Relaxed structures from a DFT study of an As vacancy near the interface of Al2O3 on As-terminated In0.5Ga0.5As(001)

They can include metastable forms and reference structures, such as a clean host or a free molecule. Learned potentials proposed many of the starting structures, and made any amorphous part.

A periodic cell (Al58As55Ga24H4In24O81, net moment 1 μB), relaxed in r2SCAN:
246
Lattice="11.849 0 0 0 11.7451 0 -0.5169 -0.4714 31.2563" pbc="T T T"
As 0.94 0.819 0.247
As 7.932 2.107 0.236
As 4.131 4.761 0.223
As 8.11 7.771 0.273
As 10.659 4.887 0.413
H 5.239 5.789 0.398
As 0.675 6.56 0.495
As 3.463 9.394 0.647
As 9.589 9.738 0.649
In 11.821 2.837 1.615
In 5.784 8.772 1.585
Ga 2.648 11.517 1.61
Ga 8.518 0.053 1.748
In 5.724 3.001 1.689
Ga 2.622 5.789 1.919
Ga 9.015 5.983 1.878
In 11.682 8.655 1.898
As 4.099 1.368 3.019
As 10.085 1.435 3.115
As 7.39 4.469 3.124
As 4.169 7.251 3.23
As 7.266 10.216 3.226
As 1.39 10.181 3.312
As 1.39 4.258 3.365
As 10.135 7.333 3.539
In 5.675 -0.014 4.628
Ga 2.859 2.836 4.65
Ga 8.703 2.89 4.585
In 5.723 5.771 4.715
Ga 2.751 8.676 4.719
In 11.544 11.62 4.671
Ga 8.664 8.791 4.813
In 11.735 5.813 4.928
As 1.376 1.4 6.062
As 7.325 1.422 6.08
As 4.157 4.273 6.189
As 10.039 4.273 6.182
As 7.291 7.262 6.199
As 4.162 10.157 6.151
As 10.053 10.195 6.256
As 1.411 7.402 6.383
Ga 3.049 0.201 7.312
Ga 8.681 -0.038 7.585
In 5.795 2.85 7.647
Ga 2.783 5.77 7.642
Ga 8.708 5.795 7.635
In 11.644 2.805 7.659
In 5.734 8.71 7.727
In -0.074 9.056 8.009
As 10.129 1.241 9.1
As 4.197 1.32 9.123
As 1.418 4.278 9.084
As 7.381 4.293 9.127
As 4.112 7.204 9.128
As 10.106 7.246 9.089
As 7.39 10.181 9.097
In -0.035 11.138 10.177
Ga 8.764 2.749 10.526
Ga 2.727 2.751 10.535
In 5.684 5.697 10.598
In 11.614 5.694 10.568
Ga 2.672 8.611 10.619
Ga 8.712 8.651 10.586
In 5.778 11.535 10.622
As 1.334 1.137 11.791
As 7.379 1.359 12.015
As 10.09 4.147 12.046
As 7.307 7.168 12.017
As 4.195 9.99 12.009
As 10.143 10.119 11.989
As 4.112 4.162 12.05
As 1.373 7.076 12.076
Ga 2.789 11.535 13.266
Ga 8.805 -0.077 13.443
Ga 8.662 5.646 13.405
In -0.146 2.615 13.488
Ga 2.669 5.554 13.521
In -0.198 8.595 13.515
In 5.797 2.782 13.556
In 5.765 8.574 13.618
As 4.125 1.191 14.77
As 1.435 10.196 14.802
As 4.007 7.036 14.933
As 9.963 7.08 14.872
As 7.459 10.212 14.867
As 10.146 1.268 15.13
As 1.367 4.09 15.105
As 7.319 4.361 15.055
Ga 8.796 8.721 16.322
Ga 2.856 8.799 16.251
In 5.644 11.482 16.322
Ga 2.777 2.432 16.421
Ga 8.712 2.87 16.449
In 11.532 5.693 16.436
In 5.528 5.667 16.588
In -0.075 11.436 16.617
As 0.768 7.885 17.47
As 6.587 7.934 17.504
H 8.418 0.272 17.734
As 7.318 1.316 17.749
As 2.128 0.504 17.809
As 4.543 3.458 17.766
As 4.666 9.566 17.836
As 10.665 9.382 17.93
As 9.977 4.481 18.234
H 1.102 7.579 18.918
Al 2.997 3.953 19.435
O 9.621 -0.26 19.731
O 1.397 4.664 19.745
O 6.874 5.89 19.821
Al -0.174 3.742 19.852
Al 6.916 7.842 19.899
O -0.002 1.955 19.958
Al 8.63 5.702 19.961
Al 1.571 1.048 20.086
Al 7.466 1.738 20.174
O 6.939 9.617 20.175
O 4.535 0.362 20.308
O 8.769 7.479 20.396
Al 10.404 1.041 20.491
O 9.133 2.324 20.515
O 3.815 5.169 20.546
Al 8.339 10.663 20.506
Al 5.637 10.831 20.628
Al 4.504 1.982 20.73
O 2.735 2.5 20.657
O 6.112 2.8 20.696
Al 5.47 5.749 20.871
O 7.141 0.166 20.951
Al 2.123 5.848 21.031
O 5.452 7.518 21.082
O 1.142 -0.113 21.301
O 2.632 7.524 21.408
O 11.143 3.864 21.58
O 8.74 4.956 21.594
O 0.381 6.395 21.594
Al 9.848 8.242 21.651
O -0.306 8.896 21.85
O 9.127 9.866 21.876
Al 9.335 3.319 22.007
Al 4.143 8.322 22.007
O 4.737 10.041 22.012
O 10.497 0.735 22.274
O 6.238 5.133 22.4
Al 1.08 7.853 22.393
Al 0.65 10.403 22.379
O 4.418 2.663 22.481
Al 6.181 3.331 22.452
O 1.984 4.764 22.487
O 7.796 2.555 22.645
Al 0.183 4.989 22.618
Al 2.71 3.193 22.712
Al 7.925 5.901 22.909
O 9.289 7.162 22.983
O 1.931 9.398 23.041
Al 9.733 10.848 23.216
Al 11.412 1.841 23.33
O 1.238 2.424 23.297
Al 4.791 10.982 23.576
O 5.89 0.749 23.745
O 10.101 2.997 23.667
O 4.105 7.725 23.715
O 11.408 10.732 23.826
O 8.472 0.023 24.011
Al 7.474 1.481 24.011
O 3.531 0.52 24.11
O 1.238 7.288 24.09
O 7.092 7.063 24.221
O 6.113 3.157 24.307
O 11.441 5.17 24.306
Al 4.634 1.949 24.424
O 8.314 4.858 24.376
O 6.132 10.009 24.368
O 9.055 9.438 24.525
O 3.222 3.303 24.602
Al 8.811 7.716 24.617
Al 2.583 8.564 24.563
Al 5.398 7.191 24.781
O 3.764 9.974 24.85
Al 9.957 4.293 24.888
O -0.034 1.407 25.014
Al 7.714 10.448 24.959
Al 6.68 4.632 25.099
Al 1.526 2.402 25.197
O 5.118 5.485 25.26
Al 0.825 6.061 25.32
Al -0.133 -0.28 25.403
Al 3.017 -0.289 25.668
O 7.897 1.668 25.804
Al 3.607 4.617 25.797
O 2.489 5.908 25.938
O 1.353 10.751 25.948
O 9.569 6.97 25.958
Al 5.316 9.854 25.99
O 0.982 3.709 26.222
O 2.455 1.314 26.274
O 4.937 1.977 26.254
O 5.329 8.095 26.315
O 2.234 8.443 26.322
O 9.861 3.458 26.441
O 10.317 0.038 26.486
Al 9.527 1.667 26.597
O 7.107 10.264 26.597
O 6.82 4.098 26.749
Al 6.553 2.334 26.756
O 0.303 6.7 26.9
O 4.412 11.119 26.877
Al 10.597 7.543 27.235
O 11.147 9.246 27.267
Al 1.14 9.558 27.348
O 3.511 3.862 27.444
Al 3.498 2.043 27.528
Al 2.15 6.985 27.472
Al 1.101 3.668 27.966
Al 10.62 10.819 27.994
Al 5.209 7.624 28.05
Al 9.69 3.714 28.292
Al 6.755 4.848 28.347
O 3.836 6.533 28.251
Al 7.682 10.027 28.264
O 9.376 1.938 28.368
O 6.895 2.027 28.422
O 6.59 6.583 28.43
O 8.392 8.473 28.385
O 0.456 11.128 28.395
O 1.845 2.139 28.605
Al 4.745 11.226 28.643
O 11.35 4.11 28.677
O 1.684 5.294 28.7
O 1.775 8.446 28.665
O 9.044 11.122 28.722
O 8.463 4.913 28.763
O 10.339 6.762 28.83
O 4.701 9.164 28.783
O 4.447 1.346 28.897
Al 3.616 4.897 28.973
O 6.54 11.183 29.015
Al 8.438 6.866 29.1
Al 7.998 0.817 29.206
O 5.417 4.102 29.215
O 2.968 11.045 29.18
Al 1.547 0.472 29.35
Al -0.089 5.737 29.351
Al 3.058 9.283 29.587
Al 5.667 2.359 29.695
H 9.503 9.465 30.478

A periodic cell (Al58As55Ga24H4In24O81, charge +3), relaxed in r2SCAN:
246
Lattice="11.849 0 0 0 11.7451 0 -0.5169 -0.4714 31.2563" pbc="T T T"
As 0.93 0.765 0.223
As 7.956 2.089 0.242
As 4.148 4.755 0.212
As 8.112 7.745 0.26
As 10.632 4.86 0.387
H 5.249 5.788 0.407
As 0.654 6.52 0.416
As 3.475 9.383 0.642
As 9.582 9.718 0.624
In 11.8 2.793 1.528
In 5.81 8.736 1.501
In 5.735 2.99 1.634
Ga 2.675 11.518 1.562
Ga 8.515 0.031 1.704
Ga 2.604 5.782 1.843
In 11.694 8.619 1.802
Ga 9.01 5.959 1.861
As 4.119 1.357 2.985
As 10.075 1.419 3.082
As 7.384 4.441 3.11
As 4.179 7.228 3.161
As 1.388 10.155 3.233
As 7.242 10.197 3.182
As 1.407 4.189 3.259
As 10.147 7.336 3.497
Ga 8.69 2.857 4.542
In 5.673 -0.034 4.585
Ga 2.875 2.821 4.585
Ga 2.789 8.689 4.589
In 11.588 11.627 4.568
In 5.707 5.75 4.657
Ga 8.617 8.773 4.713
In 11.712 5.684 4.751
As 1.384 1.39 6.012
As 7.324 1.384 6.065
As 10.016 4.258 6.139
As 7.274 7.251 6.149
As 4.137 10.151 6.113
As 10.006 10.253 6.149
As 4.17 4.238 6.153
As 1.506 7.228 6.175
Ga 3.063 0.221 7.259
In 11.36 8.396 7.323
Ga 8.626 -0.074 7.591
In 5.773 2.802 7.615
In 11.678 2.829 7.566
Ga 2.783 5.678 7.612
Ga 8.637 5.746 7.575
In 5.74 8.732 7.649
As 10.027 1.384 9.007
As 4.157 1.315 9.12
As 1.404 4.265 9.066
As 7.313 4.3 9.097
As 4.139 7.176 9.05
As 10 7.162 9.137
As 7.344 10.187 9.088
Ga 2.771 2.829 10.525
Ga 8.69 2.839 10.536
In 5.778 -0.155 10.612
In 5.705 5.714 10.613
In 11.618 5.651 10.556
Ga 8.641 8.693 10.569
In 11.346 0.125 10.82
Ga 3.06 8.237 10.919
As 1.428 1.358 11.99
As 7.364 1.396 12.024
As 7.298 7.21 12.034
As 4.195 10.046 12.021
As 4.128 4.202 12.071
As 10.066 4.182 12.062
As 1.32 7.066 12.094
As 10.04 10.076 12.089
Ga 8.655 5.684 13.435
Ga 2.778 11.542 13.364
Ga 8.733 -0.02 13.532
In -0.183 2.766 13.641
In 5.806 2.82 13.599
Ga 2.683 5.575 13.562
In -0.182 8.627 13.595
In 5.773 8.608 13.676
As 4.141 1.22 14.79
As 3.995 7.084 14.938
As 9.957 7.112 14.894
As 1.407 10.238 14.85
As 7.404 10.272 14.93
As 7.318 4.405 15.073
As 10.107 1.32 15.17
As 1.371 4.199 15.179
Ga 2.845 8.836 16.283
Ga 8.768 8.754 16.344
In 5.609 -0.194 16.432
Ga 2.785 2.48 16.434
Ga 8.686 2.924 16.521
In 11.51 5.762 16.523
In 5.509 5.706 16.6
In -0.116 -0.245 16.665
As 0.757 7.951 17.504
As 6.578 7.955 17.51
As 4.559 3.51 17.727
H 8.413 0.314 17.759
As 2.124 0.527 17.774
As 7.31 1.356 17.811
As 4.646 9.568 17.85
As 10.632 9.435 17.939
As 9.982 4.484 18.253
H 1.091 7.678 18.956
Al 3.02 3.951 19.438
O 9.631 -0.248 19.725
O 1.414 4.664 19.741
O 6.872 5.905 19.814
O 0.012 1.956 19.941
Al -0.148 3.74 19.873
Al 6.921 7.855 19.918
Al 8.623 5.715 19.974
Al 1.585 1.05 20.07
O 6.947 9.635 20.164
O 4.564 0.339 20.296
Al 7.467 1.758 20.263
O 8.776 7.49 20.388
Al 10.418 1.05 20.495
O 9.15 2.339 20.511
O 3.826 5.166 20.545
Al 8.358 10.67 20.511
O 2.767 2.468 20.553
O 6.068 2.794 20.711
Al 5.671 10.837 20.687
Al 4.485 1.938 20.79
Al 5.472 5.76 20.876
O 7.167 0.166 20.997
Al 2.134 5.843 21.038
O 5.456 7.531 21.082
O 1.161 -0.123 21.272
O 2.638 7.517 21.412
O 11.157 3.865 21.592
O 8.742 4.961 21.594
O 0.388 6.391 21.596
Al 9.863 8.24 21.654
O -0.291 8.894 21.84
O 9.144 9.864 21.871
Al 9.344 3.329 22.011
Al 4.141 8.324 22.02
O 4.748 10.04 22.033
O 10.514 0.747 22.271
O 6.237 5.139 22.399
Al 1.085 7.848 22.402
Al 0.67 10.402 22.366
O 4.384 2.658 22.503
Al 6.163 3.341 22.461
O 1.991 4.771 22.502
O 7.784 2.55 22.609
Al 0.187 4.998 22.636
Al 2.721 3.237 22.843
Al 7.926 5.905 22.916
O 9.299 7.159 22.978
O 1.946 9.391 23.039
Al 9.747 10.841 23.216
Al 11.412 1.848 23.344
O 1.246 2.426 23.337
Al 4.797 10.975 23.597
O 5.897 0.75 23.73
O 10.092 3.001 23.671
O 4.109 7.718 23.723
O 11.426 10.736 23.812
O 8.484 0.023 23.999
Al 7.486 1.477 23.992
O 3.542 0.514 24.131
O 1.229 7.29 24.109
O 7.102 7.072 24.217
O 6.115 3.155 24.305
O -0.398 5.164 24.327
Al 4.649 1.931 24.444
O 8.311 4.855 24.375
O 6.144 10.013 24.38
O 9.071 9.443 24.525
O 3.237 3.307 24.645
Al 8.822 7.721 24.61
Al 2.588 8.562 24.568
Al 5.411 7.197 24.783
Al 9.954 4.3 24.894
O 3.773 9.964 24.863
O -0.056 1.406 25.035
Al 7.729 10.455 24.962
Al 6.684 4.628 25.105
Al 1.509 2.383 25.24
O 5.129 5.491 25.27
Al 0.82 6.065 25.349
Al -0.131 -0.296 25.397
Al 3.023 -0.302 25.681
O 7.917 1.667 25.789
Al 3.625 4.628 25.822
O 9.592 6.962 25.941
O 1.357 10.74 25.947
O 2.487 5.902 25.956
Al 5.332 9.854 25.999
O 2.46 1.3 26.295
O 4.959 1.951 26.263
O 0.987 3.694 26.256
O 5.348 8.095 26.323
O 2.233 8.431 26.328
O 9.869 3.458 26.441
O 10.317 0.016 26.482
Al 9.553 1.661 26.577
O 7.121 10.277 26.602
Al 6.577 2.32 26.749
O 6.824 4.085 26.75
O 4.417 11.107 26.893
O 0.304 6.667 26.973
Al 10.586 7.554 27.23
O 11.158 9.24 27.265
Al 1.146 9.549 27.347
Al 3.523 2.031 27.53
O 3.548 3.849 27.452
Al 2.187 6.985 27.477
Al 1.114 3.644 27.993
Al 10.633 10.814 27.99
Al 5.237 7.619 28.052
Al 9.706 3.706 28.281
Al 6.769 4.829 28.347
O 3.863 6.527 28.255
Al 7.694 10.027 28.263
O 9.401 1.925 28.358
O 6.921 2.024 28.421
O 6.608 6.566 28.431
O 8.388 8.467 28.378
O 0.472 11.115 28.393
O 1.868 2.127 28.628
O 11.361 4.121 28.677
O 1.725 5.271 28.706
O 1.79 8.434 28.672
O 9.065 11.108 28.738
Al 4.766 11.219 28.652
O 8.476 4.9 28.762
O 10.322 6.773 28.822
O 4.726 9.154 28.799
O 4.465 1.335 28.906
Al 3.638 4.887 28.966
O 6.561 11.185 29.027
Al 8.437 6.85 29.066
Al 8.028 0.811 29.187
O 5.439 4.091 29.235
Al -0.051 5.783 29.219
O 2.988 11.036 29.201
Al 1.566 0.456 29.336
Al 3.077 9.273 29.578
Al 5.688 2.347 29.678
H 9.461 9.448 30.445

A periodic cell (Al58As55Ga24H4In24O81, charge +2, net moment 1 μB), relaxed in r2SCAN:
246
Lattice="11.849 0 0 0 11.7451 0 -0.5169 -0.4714 31.2563" pbc="T T T"
As 7.932 2.099 0.228
As 4.124 4.751 0.209
As 0.93 0.823 0.258
As 8.139 7.752 0.284
As 10.647 4.896 0.396
H 5.209 5.803 0.383
As 0.659 6.567 0.418
As 9.583 9.746 0.635
As 4.006 9.986 0.656
In 11.812 2.865 1.602
Ga 2.623 -0.024 1.741
Ga 8.53 0.068 1.738
In 5.75 3.038 1.655
In 5.978 8.683 1.726
Ga 2.574 5.767 1.848
In 11.677 8.65 1.847
Ga 9.047 5.99 1.897
As 4.147 1.463 3.078
As 10.088 1.461 3.101
As 7.402 4.495 3.109
As 4.102 7.293 3.14
As 1.413 10.169 3.256
As 7.346 10.26 3.305
As 1.38 4.287 3.358
As 10.164 7.366 3.539
Ga 8.712 2.919 4.578
In 5.733 5.839 4.648
In 11.572 11.647 4.624
In 5.69 0.009 4.65
Ga 2.872 2.913 4.663
Ga 2.761 8.714 4.715
In 11.745 5.844 4.928
Ga 8.737 8.827 4.857
As 1.387 1.437 6.025
As 7.341 1.457 6.076
As 4.16 10.189 6.149
As 10.041 4.308 6.169
As 4.18 4.358 6.164
As 7.294 7.305 6.172
As 10.136 10.238 6.281
As 1.421 7.44 6.378
Ga 3.046 0.248 7.293
Ga 8.705 -0.001 7.567
In 11.649 2.829 7.627
In 5.803 2.901 7.621
Ga 2.761 5.787 7.625
Ga 8.708 5.833 7.615
In 5.771 8.777 7.708
In -0.022 9.101 8.056
As 10.115 1.303 9.081
As 4.204 1.369 9.095
As 1.425 4.288 9.062
As 7.396 4.324 9.107
As 4.17 7.196 9.076
As 10.111 7.289 9.063
As 7.427 10.216 9.083
In -0.09 11.244 10.191
Ga 2.739 2.779 10.532
Ga 8.758 2.788 10.531
In 11.595 5.693 10.511
In 5.805 -0.157 10.572
In 5.724 5.69 10.612
Ga 8.724 8.672 10.588
Ga 3.017 8.287 10.888
As 1.333 1.178 11.785
As 7.374 1.392 12.01
As 4.117 4.183 12.047
As 10.091 4.183 12.038
As 7.314 7.199 12.015
As 4.214 10.055 12
As 10.131 10.156 11.985
As 1.321 7.065 12.086
Ga 2.754 -0.178 13.278
Ga 8.794 -0.047 13.447
Ga 8.662 5.672 13.41
In -0.161 2.644 13.49
Ga 2.68 5.56 13.537
In -0.215 8.654 13.533
In 5.799 2.806 13.569
In 5.783 8.592 13.639
As 4.123 1.207 14.757
As 1.435 10.22 14.807
As 4.009 7.061 14.922
As 9.966 7.104 14.866
As 7.446 10.252 14.871
As 10.136 1.293 15.126
As 1.352 4.118 15.094
As 7.322 4.384 15.052
In 5.625 -0.235 16.343
Ga 8.782 8.74 16.318
Ga 2.853 8.815 16.253
Ga 2.775 2.46 16.407
Ga 8.707 2.893 16.463
In 11.522 5.714 16.451
In 5.524 5.684 16.588
In -0.086 11.467 16.621
As 0.765 7.907 17.461
As 6.585 7.944 17.5
H 8.408 0.284 17.725
As 4.536 3.483 17.742
As 2.126 0.527 17.789
As 7.309 1.331 17.75
As 4.66 9.57 17.829
As 10.655 9.406 17.917
As 9.976 4.473 18.227
H 1.105 7.62 18.91
Al 2.992 3.94 19.436
O 9.602 -0.277 19.721
O 1.389 4.647 19.746
O 6.858 5.882 19.814
Al -0.177 3.719 19.853
Al 6.903 7.829 19.905
O -0.01 1.931 19.952
Al 8.615 5.692 19.957
Al 1.565 1.029 20.082
Al 7.45 1.727 20.186
O 6.922 9.603 20.177
O 4.517 0.332 20.302
O 8.761 7.466 20.387
Al 10.391 1.021 20.482
O 9.123 2.308 20.503
Al 8.325 10.647 20.506
O 2.733 2.48 20.645
O 3.804 5.15 20.551
Al 5.626 10.812 20.643
O 6.08 2.78 20.694
Al 4.487 1.942 20.756
Al 5.457 5.735 20.872
O 7.127 0.151 20.953
Al 2.11 5.829 21.04
O 5.437 7.503 21.084
O 1.147 -0.142 21.29
O 2.616 7.501 21.426
O 11.132 3.843 21.577
O 8.727 4.937 21.584
O 0.367 6.376 21.607
Al 9.841 8.223 21.648
O -0.314 8.875 21.858
O 9.119 9.847 21.87
Al 9.323 3.301 21.996
Al 4.127 8.3 22.019
O 4.719 10.02 22.02
O 10.489 0.711 22.263
O 6.226 5.114 22.398
Al 1.063 7.826 22.42
Al 0.65 10.381 22.376
O 4.402 2.63 22.494
Al 6.165 3.314 22.45
O 1.968 4.74 22.493
O 7.779 2.532 22.626
Al 0.167 4.967 22.622
Al 2.696 3.174 22.723
Al 7.915 5.881 22.902
O 9.278 7.141 22.976
O 1.915 9.37 23.065
Al 9.731 10.829 23.207
Al 11.398 1.815 23.327
O 1.228 2.391 23.301
Al 4.777 10.954 23.582
O 5.88 0.721 23.744
O 10.083 2.97 23.657
O 4.089 7.703 23.729
O 11.406 10.723 23.823
O 8.464 -0.001 24
Al 7.467 1.456 23.994
O 3.521 0.491 24.119
O 1.217 7.261 24.128
O 7.084 7.04 24.222
O 6.104 3.134 24.306
O 11.429 5.14 24.313
Al 4.624 1.921 24.418
O 8.303 4.835 24.367
O 6.118 9.98 24.371
O 9.048 9.419 24.527
O 3.21 3.282 24.605
Al 8.801 7.697 24.608
Al 2.567 8.536 24.587
Al 5.392 7.175 24.782
Al 9.941 4.266 24.875
O 3.749 9.946 24.869
O -0.06 1.399 25.025
Al 7.703 10.428 24.951
Al 6.671 4.616 25.089
Al 1.511 2.385 25.195
O 5.111 5.468 25.262
Al 0.815 6.006 25.347
Al -0.14 -0.298 25.399
Al 3.002 -0.314 25.673
O 7.9 1.647 25.789
Al 3.604 4.598 25.789
O 2.49 5.893 25.955
O 9.564 6.952 25.95
Al 5.306 9.836 25.992
O 1.337 10.73 25.973
O 0.981 3.708 26.216
O 2.437 1.294 26.275
O 4.931 1.943 26.251
O 5.328 8.075 26.323
O 9.856 3.437 26.43
O 2.22 8.423 26.364
O 10.31 0.007 26.486
Al 9.531 1.644 26.576
O 7.094 10.262 26.594
Al 6.552 2.311 26.73
O 6.813 4.075 26.739
O 4.395 11.092 26.892
O 0.295 6.647 26.955
Al 10.586 7.527 27.22
O 11.144 9.219 27.282
O 3.516 3.835 27.437
Al 1.128 9.538 27.373
Al 3.498 2.018 27.512
Al 2.163 6.953 27.483
Al 1.098 3.642 27.961
Al 5.219 7.595 28.048
Al 10.606 10.796 27.991
Al 9.687 3.694 28.267
Al 6.752 4.808 28.339
O 3.842 6.512 28.269
Al 7.662 10.02 28.259
O 9.375 1.917 28.355
O 6.888 2.007 28.404
O 6.59 6.546 28.434
O 8.347 8.462 28.396
O 0.437 11.1 28.426
O 1.835 2.118 28.604
Al 4.74 11.22 28.646
O 11.344 4.104 28.659
O 1.699 5.263 28.694
O 1.766 8.411 28.72
O 9.034 11.103 28.726
O 8.458 4.884 28.76
O 10.303 6.756 28.814
O 4.697 9.123 28.802
O 4.43 1.325 28.901
Al 3.621 4.864 28.958
O 6.527 11.173 29.023
Al 8.418 6.839 29.06
Al 8.002 0.809 29.182
O 5.413 4.074 29.219
Al -0.082 5.755 29.246
O 2.952 11.017 29.184
Al 1.537 0.459 29.345
Al 3.063 9.259 29.568
Al 5.665 2.331 29.673
H 9.459 9.464 30.454

A periodic cell (Al58As55Ga24H4In24O81, charge -2, net moment 1 μB), relaxed in r2SCAN:
246
Lattice="11.849 0 0 0 11.7451 0 -0.5169 -0.4714 31.2563" pbc="T T T"
As 0.927 0.805 0.235
As 7.912 2.106 0.234
As 4.115 4.759 0.213
As 8.086 7.774 0.263
As 10.644 4.881 0.402
H 5.241 5.767 0.393
As 0.653 6.573 0.508
As 3.441 9.389 0.638
As 9.561 9.737 0.67
In 11.794 2.818 1.614
In 5.749 8.767 1.62
Ga 2.617 11.5 1.638
In 5.688 2.967 1.723
Ga 8.482 0.043 1.793
Ga 2.607 5.795 1.924
Ga 8.983 5.97 1.864
In 11.651 8.659 1.941
As 4.073 1.335 3.047
As 10.068 1.418 3.123
As 7.365 4.455 3.123
As 4.152 7.248 3.246
As 1.391 4.228 3.333
As 1.371 10.173 3.346
As 7.203 10.226 3.267
As 10.093 7.308 3.543
Ga 8.67 2.86 4.6
Ga 2.814 2.802 4.684
In 5.702 5.759 4.733
In 11.57 11.669 4.73
In 5.57 -0.063 4.752
Ga 2.781 8.702 4.778
Ga 8.626 8.786 4.824
In 11.699 5.736 4.889
As 1.401 1.399 6.113
As 7.318 1.383 6.096
As 4.151 4.247 6.195
As 9.991 4.255 6.189
As 7.243 7.273 6.22
As 10.037 10.194 6.247
As 1.407 7.302 6.311
As 3.986 10.243 6.3
Ga 8.643 5.76 7.641
Ga 8.709 -0.034 7.651
In 5.778 2.808 7.664
In 11.596 2.75 7.653
Ga 2.765 5.732 7.662
In 5.646 8.752 7.708
Ga 2.507 -0.046 7.832
In 11.676 8.82 7.882
As 4.193 1.325 9.092
As 1.414 4.221 9.086
As 7.356 4.265 9.131
As 4.039 7.24 9.148
As 10.034 7.171 9.11
As 7.366 10.165 9.097
As 10.244 1.115 9.176
In 0.762 10.863 9.822
Ga 8.809 2.687 10.479
Ga 2.798 2.729 10.553
In 5.68 5.735 10.579
In 11.63 5.66 10.552
Ga 8.775 8.725 10.602
In 5.756 11.578 10.592
Ga 2.566 8.647 10.661
As 1.368 1.111 11.766
As 10.341 10.254 11.792
As 7.409 1.336 12.01
As 10.095 4.121 12.035
As 7.34 7.189 11.994
As 4.201 9.991 12.004
As 4.137 4.194 12.066
As 1.349 7.048 12.11
Ga 2.813 -0.19 13.266
Ga 8.891 -0.137 13.342
In -0.118 2.584 13.447
Ga 8.679 5.648 13.375
In 11.61 8.654 13.438
In 5.83 2.781 13.522
Ga 2.683 5.556 13.536
In 5.781 8.568 13.591
As 4.161 1.2 14.776
As 9.982 7.091 14.845
As 1.455 10.183 14.789
As 7.503 10.205 14.823
As 7.34 4.362 15.043
As 4.023 7.044 14.953
As 10.163 1.247 15.1
As 1.38 4.07 15.105
Ga 8.817 8.718 16.298
Ga 2.868 8.811 16.262
In 5.698 11.473 16.279
Ga 2.795 2.419 16.423
Ga 8.742 2.858 16.397
In 11.549 5.7 16.405
In 5.562 5.668 16.582
In -0.057 11.433 16.585
As 0.776 7.888 17.475
As 6.607 7.946 17.507
H 8.453 0.284 17.734
As 7.35 1.325 17.725
As 2.133 0.502 17.821
As 4.554 3.451 17.797
As 4.702 9.596 17.847
As 10.675 9.386 17.921
As 9.985 4.505 18.234
H 1.091 7.559 18.924
Al 2.991 3.972 19.43
O 9.628 -0.249 19.745
O 1.396 4.685 19.748
Al -0.18 3.764 19.847
O 6.885 5.897 19.829
Al 6.926 7.849 19.895
O -0.001 1.974 19.963
Al 8.645 5.711 19.958
Al 1.572 1.064 20.084
Al 7.477 1.748 20.141
O 6.948 9.618 20.189
O 4.524 0.391 20.32
O 8.775 7.488 20.402
Al 10.409 1.056 20.493
O 9.136 2.333 20.522
O 3.816 5.187 20.547
Al 8.336 10.676 20.505
Al 5.619 10.836 20.577
Al 4.516 2.027 20.681
O 2.724 2.526 20.677
O 6.141 2.819 20.689
O 7.131 0.179 20.918
Al 5.476 5.757 20.868
Al 2.125 5.866 21.028
O 5.456 7.524 21.081
O 1.134 -0.09 21.308
O 2.633 7.543 21.402
O 11.148 3.875 21.585
O 8.748 4.968 21.599
O 0.383 6.411 21.595
Al 9.847 8.259 21.649
O -0.307 8.913 21.846
O 9.127 9.884 21.88
Al 9.338 3.332 22.01
Al 4.149 8.336 21.996
O 4.734 10.055 21.992
O 10.498 0.751 22.279
Al 6.191 3.339 22.444
O 6.244 5.144 22.401
Al 1.081 7.873 22.383
Al 0.646 10.421 22.379
O 4.432 2.688 22.462
O 1.99 4.783 22.485
Al 0.189 5.001 22.617
O 7.807 2.571 22.658
Al 2.714 3.2 22.672
Al 7.929 5.913 22.907
O 9.29 7.179 22.983
O 1.93 9.418 23.034
Al 9.734 10.873 23.213
Al 11.42 1.862 23.323
O 1.243 2.447 23.285
Al 4.793 11 23.555
O 5.891 0.764 23.744
O 10.108 3.014 23.673
O 4.106 7.74 23.706
O 11.403 10.74 23.828
O 8.469 0.04 24.011
Al 7.471 1.5 24.018
O 3.531 0.538 24.097
O 1.24 7.311 24.079
O 7.09 7.078 24.216
O 6.116 3.168 24.303
O 11.443 5.189 24.303
Al 4.633 1.968 24.415
O 8.315 4.874 24.379
O 6.131 10.023 24.354
O 9.052 9.453 24.526
O 3.226 3.315 24.591
Al 8.809 7.731 24.616
Al 2.584 8.584 24.556
Al 5.395 7.202 24.773
O 3.766 9.991 24.835
Al 9.96 4.308 24.894
O -0.014 1.415 24.998
Al 7.71 10.461 24.951
Al 6.679 4.642 25.096
Al 1.538 2.417 25.184
O 5.116 5.497 25.253
Al 0.824 6.09 25.308
Al -0.13 -0.265 25.401
Al 3.021 -0.273 25.657
O 7.891 1.68 25.811
Al 3.602 4.628 25.791
O 2.484 5.919 25.926
O 1.359 10.761 25.933
O 9.569 6.982 25.952
Al 5.314 9.867 25.977
O 4.934 1.994 26.248
O 0.982 3.713 26.215
O 2.459 1.327 26.266
O 5.324 8.109 26.304
O 2.24 8.455 26.314
O 9.857 3.472 26.446
O 10.32 0.063 26.482
Al 9.517 1.684 26.609
O 7.103 10.271 26.586
O 6.815 4.11 26.746
Al 6.546 2.346 26.764
O 0.299 6.73 26.877
O 4.414 11.133 26.864
Al 10.591 7.558 27.235
O 11.145 9.264 27.257
Al 1.142 9.573 27.339
O 3.502 3.877 27.44
Al 3.492 2.057 27.529
Al 2.139 6.993 27.472
Al 1.101 3.686 27.959
Al 5.199 7.637 28.042
Al 10.621 10.836 27.992
O 3.831 6.542 28.238
Al 9.687 3.726 28.311
Al 6.75 4.866 28.343
Al 7.683 10.035 28.254
O 6.89 2.035 28.425
O 9.373 1.952 28.375
O 6.584 6.601 28.413
O 8.402 8.482 28.363
O 0.46 11.146 28.373
O 1.843 2.154 28.597
Al 4.741 11.236 28.636
O 11.351 4.12 28.672
O 1.671 5.321 28.686
O 1.771 8.461 28.653
O 9.04 11.135 28.709
O 8.458 4.931 28.754
O 10.341 6.77 28.824
O 4.691 9.177 28.769
O 4.447 1.358 28.889
Al 3.613 4.91 28.979
O 6.535 11.183 29.002
Al 8.437 6.884 29.11
Al 7.988 0.824 29.222
O 5.415 4.115 29.204
O 2.965 11.057 29.165
Al 1.543 0.484 29.355
Al -0.103 5.74 29.382
Al 3.05 9.296 29.59
Al 5.662 2.373 29.71
H 9.49 9.487 30.504
